First-principles data

LDA gives rhombohedral MnGeTe3 (space group R-3, No. 148) (spins ferromagnetic) a net moment of 0.64 μB/atom. evGW0@r2SCAN gives Sr3ZrTi2O9 (space group P-3m1) a computed band gap of 4.30 eV.